[r2SCAN+rVV10 shifted to the HSE06 gap] NaClO2·3H2O (No. 2): refractive index n for 589 nm light polarised nearly perpendicular to (010) = 1.46, refractive index at 43° from [001] at a wavelength of 589 nm = 1.50, RI at 589 nm (vibration direction 39° from a) = 1.62
[r²SCAN] MgCdS2 (I-42d): avg. Bader vol. (Mg) = 6.4 Å³, avg. Bader vol. (Cd) = 20.6 Å³, avg. Bader vol. (S) = 34.4 Å³